Simulation summary

## copper (Cu) (Fm3̄m, No. 225), Co-Mn complex formed by replacing two Cu atoms with one Co and one Mn, 108-site supercell, r = 4.38 Å, lattice-site spacing 4.37 Å, 2 shared neighbours of the host, ↑↑ moments
DFT-r2SCAN results
d_min(Mn-Cu): 2.56 angstrom
off-centre shift of manganese relative to its lattice site: 0.00 angstrom

## SiC (P63mc), Be on Si's site at the C core of the basal 90° Shockley partial, 4H polytype, Burgers vector 1/3⟨1-100⟩, line along ⟨11-20⟩, glide plane (0001), core structure: glide set, with the double-period reconstruction, one defect per 12.3 Å of line
dielectric-dependent r2SCAN hybrid on r2SCAN geometries results
remark: the same calculation in r2SCAN missed its lab check in Si
binding energy to the dislocation (positive = attractive) for a mid-gap Fermi level, charge state -1 at the core and -2 in the bulk: 0.65 eV

## Si(100)-(2×1) with one Si–NH₂ and one Si–H on every dimer (same-side NH₂ ordering along the row), reaction N-H* + SiH2(NEt2)2 → N-SiH2(NEt2)* + HNEt2 (first ligand exchange), 1.18 nm² supercell
HSE06-D3(BJ)//r2SCAN+rVV10 results
remark: its k-points omit Γ, so the gap may be too wide
theoretical thin-slab band gap with surface states for the starting surface: 1.96 eV
highest occupied orbital energy E_HOMO of the unreacted slab (vacuum level at zero): -4.82 eV
slab LUMO energy relative to vacuum before the reaction step: -2.85 eV
theoretical thin-slab band gap with surface states for the product surface after any gaseous product has desorbed: 1.99 eV
slab HOMO energy vs. vacuum after reaction (any gas-phase product removed): -4.98 eV
lowest unoccupied eigenvalue of the final-state slab (E_vac = 0, any gas-phase product removed): -2.99 eV

## Al(CH₃)₂ adsorbed on the (110) face of IrAl terminated by both aluminum and iridium and already bearing 15.6 iridium adatoms per square nanometer, surface cell area 1.02 nm²
RPBE//rev-vdW-DF2 results
remark: the same calculation in rev-vdW-DF2 missed its lab check on clean surfaces; an adsorbed state may be short-lived
formation energy (reference species: Al(s), CH₄(g), H₂(g)): -0.14 eV
change in adsorption energy relative to the clean surface (positive = weaker binding): -0.39 eV

## ferroelectric orthorhombic hafnium dioxide, nitrogen incorporated on the oxygen sublattice (N_O), O sublattice position coordinated by 4 Hf atoms, mean separation 2.18 Å, total spin magnetization 1 μB (charge state 0), 0 μB (charge state -1), metastable state of the 0 defect
DFT-r2SCAN results
remark: such energies were too low in their lab check
vertical optical emission energy, conduction band to defect, charge 0 before capture: 2.83 eV
vertical photoionization energy for hole emission from charge state 0: 2.10 eV

## amorphous indium gallium zinc oxide with an atomic ratio of In:Ga:Zn = 1:3:6, Zn atom (bonded to 4 O at 1.90 to 2.07 Å), pristine structure from quench run 6
LAK on r2SCAN geometries results
remark: such values missed their lab check; a learned potential made the glass
zinc-67 quadrupolar coupling C_Q: -22.4 MHz

## clean TiN(100) slab, etch step CH3Cl(g) → CH3 (on 1 Ti) + Cl (on 1 Ti) (CH3Cl breaking its C-Cl bond), 1.16 nm² surface cell
transition-state theory on rev-vdW-DF2//r2SCAN+rVV10 results
remark: not checked against measurements; its electronic state is in doubt
log10 of the rate in s⁻¹ at which a free site reacts over the barrier with the gas at 1 Torr, 25 °C: 3.4
log10 of the rate in s⁻¹ at which a free site reacts over the barrier with the gas at 1 Torr, 250 °C: 3.3
log10 of the rate in s⁻¹ at which a free site reacts over the barrier with the gas at 1 Torr, 600 °C: 3.4
log10 of the rate constant (s⁻¹) from the adsorbed state at 25 °C: 7.0
log10 of the rate constant (s⁻¹) from the adsorbed state at 250 °C: 9.7
log10 of the rate constant (s⁻¹) from the adsorbed state at 600 °C: 11.2

## the reaction COOH* → CO* + OH* on Rh(100)
harmonic transition-state theory on rev-vdW-DF2 results
remark: this method missed its lab check on barriers; the saddle is mainly another motion than the bond's breaking
log10 of the forward rate constant in s⁻¹ at 200 °C: 7.4
log10 of the forward rate constant in s⁻¹ at 300 °C: 8.5
log10 of the forward rate constant in s⁻¹ at 400 °C: 9.2
log10 of the reverse rate constant in s⁻¹ at 300 °C, per site at unit coverages: 1.8

## amorphous SiO₂ surface with OSiMe3 and OH densities of 2.1 and 2.1 nm⁻², respectively, surface O atom (bonded to H and Si, and to Hf of the adsorbate; 3.3 Å below the adsorbate-free surface's top heavy atom; one of 2 alike) beside intact adsorbed HfF4, surface concentration Γ = 0.69 nm⁻²
PBEsol ΔSCF on r2SCAN+rVV10 geometries results
remark: its lab check passed, but had no case like this; one small patch, and a learned potential made the glass; the surface is metastable, as it has a lower form
O 1s BE (vs. E_vac of the adsorbate-free surface, one-point calibration to experiment): 538.51 eV
O 1s BE shift from the substrate signal: 0.97 eV

## amorphous indium gallium zinc oxide with an atomic ratio of In:Ga:Zn = 2:3:1, Ga atom (bonded to 4 O; 2.57 Å from the defect) at interstitial H (charge -1; as a hydroxyl; nearest metals Ga at 2.6 Å, Ga at 2.6 Å, Ga at 2.8 Å, Ga at 3.4 Å and Zn at 3.4 Å)
DFT-r2SCAN results
remark: such values missed their lab check; a learned potential made the glass; it may ionize in a larger cell; metals trap two of the electrons, and in HSE06 such forms are almost never as stable as charge +1
NQCC C_Q for Ga-71: -12.1 MHz
quadrupolar asymmetry: 0.56

## ZnInGaO4 (R3m), As on Ga's site, ordered model, charge +2, no free-carrier scattering, 1e20 defects/cm³
PBEsol (partly with r2SCAN force constants) + T-matrix and Boltzmann transport results
remark: the same calculation in r2SCAN missed its lab check on dopants that give free carriers; the defect's scattering is probably a little low; the real, disordered material conducts heat much less well
lattice thermal conductivity along the c axis at 300 K: 15.8 W m⁻¹ K⁻¹

## protonolysis reaction W(CH₃)₅F(g) + HF(g) → W(CH₃)₄F₂(g) + CH₄(g)
ωB97M-V//ωB97X-D3(BJ) results
Eckart κ(T) for the highest transition state at T = 100 °C: 1.5
Eckart κ(T) for the highest transition state at T = 200 °C: 1.3
Eckart κ(T) for the highest transition state at T = 300 °C: 1.2
Eckart κ(T) for the highest transition state at T = 400 °C: 1.1

## (CH₃)₂NNH₂(ads) → CH₃N(CH₂)NH₂(ads) + H(ads) on Mo(110) at a PhEt precoverage of 1.7 nm⁻², 1.75 nm² cell, PhEt: ethylbenzene
r2SCAN+rVV10//rev-vdW-DF2 results
remark: the same calculation in rev-vdW-DF2 missed its lab check on clean surfaces' barriers; the search may have missed a lower arrangement of the layer; the clean surface's cell may differ in width
transition-state destabilization relative to the clean surface, both energies referenced to the gas (positive = less stable): 0.37 eV

## aqueous conversion of [Ba(C2H6O7P2)(H2O)7] (tricapped trigonal prismatic, singlet, ligand bound by 2 phosphoryl O, protonated at alcohol O and phosphoryl O ×2) to [Ba(C2H6O7P2)(H2O)6] (capped square antiprismatic, singlet, ligand bound by 1 alcohol OH and 2 phosphoryl O, protonated at coordinated alcohol O and phosphoryl O ×2), balanced by liquid water; ligand, in any protonation state: 1-hydroxyethane-1,1-diphosphonate
LC-ωPBE-D3(BJ)/SMD//B3LYP-D4 with no outer waters results
remark: not checked against measurements
Gibbs energy change under standard-state conditions at 25 °C: -6.6 kJ/mol

## Al(CH₃)₃(a) → Al(CH₃)₂(a) + CH₃(a) on the platinum (111) surface
RPBE//rev-vdW-DF2 results
remark: a bond is so stretched that an adsorbate may be little more than its pieces; a reactant or product has no intact minimum; further bonds break past the saddle
forward barrier E_a,fwd, referenced to the adsorbed reactant: 0.05 eV

## CH₃O(ads) on Ru(0001) at a preadsorbed 1,5-COD coverage of 1.3 nm⁻², 1.59 nm² cell, cod: 1,5-cyclooctadiene
optB88-vdW//rev-vdW-DF2 results
remark: the same calculation in rev-vdW-DF2 missed its lab check on clean surfaces
E_form (ref. CH₄(g), H₂O(g), H₂(g)): 0.38 eV

## first transition state in the aqueous cleavage of the Si-Ge bond of SiH2(GeH3)-GeH3 (a cluster model of SiGe) by F⁻ with NH4⁺, 3 further explicit waters, etchant at 1 mol/L, its parts already together, associative path; at this point: Si-F forms
B3LYP-D4/C-PCM results
Si–Ge distance to the leaving group: 2.437 angstrom
magnitude of the imaginary frequency ν‡: 114 cm^-1
Si···F distance for the bond being formed: 2.334 angstrom
entering group–reaction centre–leaving group angle: 176 °

## amorphous In-Ga-Zn oxide (In:Ga:Zn = 10:1:1), O atom (bonded to 3 In; 3.73 Å from the defect) at an O vacancy (charge +2; the missing O was bonded to 4 In; nearest metals In at 2.1 Å, In at 2.4 Å, In at 2.4 Å, In at 2.7 Å and In at 3.6 Å)
DFT-r2SCAN results
remark: such values missed their lab check; a learned potential made the glass
¹⁷O quadrupole coupling constant (C_Q): 5.68 MHz
quadrupolar asymmetry: 0.48

## monoclinic ZrO2 (P21/c), Sr on Zr's site next to Ta on Zr's site, charge -2, spin 1/2, about C1 symmetry, nucleus: Sr with 7 O at 2.29 to 2.48 Å, part of the defect, 3.36 Å from the atom with the most spin
DD-PBE0 on HSE06 geometries results
⁸⁷Sr quadrupole coupling e²Qq/h: 41.2 MHz
net spin within the atom's Voronoi cell: 0.001 electrons

## gaseous Rh(C2H4)2, name: bis(ethylene)rhodium
B2GP-PLYP-D3(BJ)//ωB97X-D3(BJ) results
remark: not checked against measurements; this method's vertical and adiabatic electronic energies are in an impossible order, so at least one is poor
EA (vertical): 1.38 eV
adiabatic EA: 1.31 eV

## threefold-coordinated Si atom (O_3≡Si•) near the interface of SiO₂ on Si(111) (model 2), 1.2 Å into the amorphous SiO2 from interface 1, total charge 0, reaction: Si• + H2 → Si-H + H
RPBE + transition-state theory with a kT/h prefactor results
remark: one path at one site in one model; the same calculation in HSE06 missed its lab check
log10 of the zero-point-energy-corrected forward reaction frequency in Hz (s⁻¹) at 125 °C: 7.7
log10 of the zero-point-energy-corrected forward reaction frequency in Hz (s⁻¹) at 400 °C: 10.0

## anatase TiO₂ supercell of 12 formula units with 2 Zn and 4 Sb substituting for Ti, fully optimized lattice, most stable atomic arrangement found
DFT (LDA) results
remark: the same calculation in r2SCAN+rVV10 missed its lab check; these methods wrongly put other TiO2 phases below rutile
total energy referenced to the rutile polymorph: 103.9 meV per formula unit

## purple gold (AuAl₂) (Fm3̄m, No. 225), isolated 1.49 nm thick (110) slab, 7-atomic-layer-thick film
DFT-r2SCAN results
remark: this method missed its lab check on elements' work functions
work function Φ: 4.67 eV

## single Pb atom adsorbed on monolayer MoSe₂
transition-state theory on rev-vdW-DF2 results
remark: the same calculation in r2SCAN+rVV10 missed its lab check on barriers; the prefactor is assumed, and may be tenfold off; only a scale, as the barrier is under 3 kT
hopping rate per path in the easiest direction at 250 °C: 6.7e+11 s⁻¹
hopping rate per path in the easiest direction at 400 °C: 1.6e+12 s⁻¹

## amorphous indium gallium zinc oxide with an atomic ratio of In:Ga:Zn = 1:4:1, O atom (bonded to 3 Ga; to 4 Ga without the defect; 3.60 Å from the defect) at interstitial H (charge -1; as a hydroxyl; nearest metals Ga at 2.5 Å, Zn at 2.5 Å, Ga at 2.5 Å, Ga at 2.5 Å and Ga at 2.7 Å)
HSE06 on r2SCAN geometries results
remark: such values missed their lab check; a learned potential made the glass; metals trap two of the electrons, and in HSE06 such forms are almost never as stable as charge +1; includes a lasting rearrangement of the glass; the sign means little, as η is near 1
¹⁷O quadrupole coupling constant (C_Q): -4.56 MHz

## bond cleavage in AlH(CH₃)₂* yielding Al(CH₃)₂* and H* on the Al/Rh-terminated (110) facet of RhAl decorated with Rh adatoms at 15.8 nm⁻², surface cell area 1.01 nm²
rev-vdW-DF2 results
remark: this method puts whole depositions too far uphill; a bond is so stretched that an adsorbate may be little more than its pieces; a pose with a barely broken bond is lower; an adsorbed state may be short-lived; it may split as it lands
reaction energy relative to isolated adsorbed species, without coadsorbate interactions: 0.10 eV

## unsupported ultrathin film of rutile-phase TiO₂ (P42/mnm) consisting of 6 cation planes parallel to (110), 2×1 surface cell, unpassivated surfaces, 1 La_Ti and 1 F_O co-doping per 38 Å² supercell, dopants in the first (outermost) cation layer
one-shot HSE06 on r2SCAN+rVV10 orbitals and geometries results
remark: not checked against measurements; the k-mesh can miss a band edge
dopant-side surface ionization potential: 5.71 eV
VBM depth below the far-side vacuum level: 8.34 eV

## wurtzite GaN alloyed with Sr and Si at 8.33% and 8.33% of the cation sites, respectively, stress-free, single Ga₄₀Sr₄Si₄N₄₈ special quasirandom structure, collective polarization reversal through the hexagonal-BN-like intermediate
DFT-r2SCAN results
remark: not checked against measurements
energy barrier for polarization reversal: 465.3 meV per formula unit
ΔE(reversed − initial), same dopant site occupancy: -1.0 meV per formula unit
P_s = ΔP/2 along the c axis: 130.5 μC/cm²

## amorphous Si₄O₅N₂ network, reaction Si-N + HBr → Si-Br + H-N of one molecule with one Si-N bond, one reaction site chosen for its low-lying saddle point, scissile bond 1.75 Å, target Si with a first shell of 2 O and 2 N, leaving N shared by 3 Si at 115° and 129° to the scissile bond
r2SCAN+rVV10 results
remark: this method missed its lab check on reaction energies; a learned potential made the glass; the attacked bond doesn't fully break
product-state energy with the free molecule plus empty glass as the zero of energy (negative = more stable): -0.23 eV

## Zr(NEtMe)4 adsorbed on GaN(0001), with OH on three in four of the top Ga atoms and H2O on the rest, molecularly adsorbed at 0.95 per nm²
r2SCAN+rVV10 results
remark: the slab has an unscreened polarization field; the surface is metastable, as it has a lower form; at best metastable, as a reacted form is lower in r2SCAN+rVV10
shortest Zr-O bond length between adsorbate and surface: 2.47 angstrom
shortest O-H···N hydrogen bond length, from surface H to acceptor N: 1.85 angstrom
largest change in Zr–N bond distance upon adsorption: 0.088 angstrom
largest change in C–N bond distance upon adsorption: 0.019 angstrom
largest change in C–H bond distance upon adsorption: -0.011 angstrom

## O vacancy with 2 N in place of 2 O beside it near the interface of orthorhombic Hf0.5Zr0.5O2(100) on amorphous Al2O3, at a depth of 0.0 Å in amorphous Al₂O₃ from interface 1
HISS results
remark: one site in one model; a metastable level in HSE06; involves a charge at which two N have bonded as N2 or its anion; includes a wider rearrangement of the stack; the same calculation in HSE06 missed its lab check
ε(+5/+4) − E_VBM (orthorhombic Hf₀.₅Zr₀.₅O₂): 2.57 eV
ε(+4/+3) − E_VBM (orthorhombic Hf₀.₅Zr₀.₅O₂): 3.30 eV
ε(+3/+2) − E_VBM (orthorhombic Hf₀.₅Zr₀.₅O₂): 2.51 eV
ε(+2/+1) − E_VBM (orthorhombic Hf₀.₅Zr₀.₅O₂): 4.91 eV

## MoSSe bilayer sliding from AbA BcB to AbA CaC stacking, lower layer Se-Mo-S and upper layer S-Mo-Se from the bottom, P = 2 GPa along the layer normal, ABC notation starting at the bottom, uppercase for anion sites
optB86b-vdW results
remark: not checked against measurements
unit-cell parameter frozen at the single-layer value: 3.225 angstrom
change in the potential step ΔV = V(vacuum above) − V(vacuum below): 204.0 mV
switchable 2D polarisation (half the magnitude of the change in vertical dipole per unit area): 0.903 pC/m
C11 component of the monolayer's 2D stiffness tensor: 127.1 N/m
C12 component of the monolayer's 2D stiffness tensor: 28.4 N/m